Calculations on Ho2Fe2Si2C (space group C2/m, #12) with r2SCAN meta-GGA yield a volume per atom of 15 Å³ per atom. With r2SCAN meta-GGA, we obtain for YFeScCrN4 (space group P21/m) a volume per atom of 11 Å³ per atom. With r²SCAN+rVV10, we obtain for LaNbSe4 (space group C2/c, #15) a volume per atom of 26 Å³ per atom. Calculations on Ni2GeTe5 (space group R-3m, #166) with r²SCAN+rVV10 yield a volume per atom of 24 Å³ per atom. Calculations on ScTiOsO6 (space group P321, #150) with r²SCAN+U yield a volume per atom of 11 Å³ per atom. With r²SCAN+rVV10, we obtain for LaMg3InAs4 (space group R3m, #160) a volume per atom of 26 Å³ per atom. Calculations on Ni6O5F2 (space group R-3m) with HSE06+D3 yield a volume per atom of 10 Å³ per atom. Calculations on FeIn2Te4 (space group Cm, #8) with r2SCAN meta-GGA yield a volume per atom of 35 Å³ per atom. With r2SCAN meta-GGA, we obtain for Y2AgIn2 (space group P6_3/mmc, #194) a volume per atom of 26 Å³ per atom. Calculations on Li9Fe10Se12S8 (space group I-4, #82) with r²SCAN+rVV10 yield a volume per atom of 21 Å³ per atom. With r²SCAN+rVV10, we obtain for LaTiAs2 (space group Pnma, #62) a volume per atom of 23 Å³ per atom. With r²SCAN+U, we obtain for NiFeHTeO6 (space group P2_1, #4) a volume per atom of 10 Å³ per atom. Calculations on BiTeS4 (space group C2, #5) with r²SCAN+rVV10 yield a volume per atom of 27 Å³ per atom. Calculations on eta-Mn3N2 with r2SCAN meta-GGA yield a volume per atom of 11 Å³ per atom. Calculations on CuFe5N4 (space group Cmc2_1, #36) with r2SCAN meta-GGA yield a volume per atom of 11 Å³ per atom. Calculations on MnCo3Al3 (space group R-3m) with r2SCAN meta-GGA yield a volume per atom of 13 Å³ per atom. With r2SCAN meta-GGA, we obtain for CuBe2GaS4 (space group I-4, #82) a volume per atom of 16 Å³ per atom. Calculations on V3Si4O10F2 (space group C2/m, #12) with r²SCAN+rVV10 yield a volume per atom of 12 Å³ per atom. With r²SCAN+U, we obtain for MnInO2(BO3) (space group Pnna, #52) a volume per atom of 10 Å³ per atom. Calculations on KAsTeO6 (space group P312, #149) with r²SCAN+rVV10 yield a volume per atom of 14 Å³ per atom. Calculations on HfIrAl (space group Pnma, #62) with r2SCAN meta-GGA yield a volume per atom of 17 Å³ per atom. With r²SCAN+U, we obtain for MgCoPdO3 (space group C2/m) a volume per atom of 11 Å³ per atom. Calculations on VCr2CoAs3 (space group C2/m, #12) with r²SCAN+rVV10 yield a volume per atom of 15 Å³ per atom. With r²SCAN+rVV10, we obtain for Sb2O2(C2O4) (space group P-1, #2) (NSP calculation) a volume per atom of 15 Å³ per atom. With r2SCAN meta-GGA, we obtain for Ge3MoO9 (space group P1) a volume per atom of 12 Å³ per atom. With r2SCAN meta-GGA, we obtain for Ge3WN6 (space group P-6m2, #187) a volume per atom of 13 Å³ per atom. With r²SCAN+rVV10, we obtain for Nb5N4 (space group P31m) a volume per atom of 12 Å³ per atom. Calculations on MoSiC2 (space group P6_3mc, #186) with r2SCAN meta-GGA yield a volume per atom of 10 Å³ per atom. Calculations on RuAl2Sn4 (space group C2) with r2SCAN meta-GGA yield a volume per atom of 26 Å³ per atom. Calculations on ZnFeAl2Te6 (space group P2, #3) with r²SCAN+rVV10 yield a volume per atom of 29 Å³ per atom. With r2SCAN meta-GGA, we obtain for Fe2Al5Ge3 (space group Amm2, #38) a volume per atom of 17 Å³ per atom. With r²SCAN+rVV10, we obtain for Ga3SbAs2 (space group C222_1, #20) a volume per atom of 24 Å³ per atom.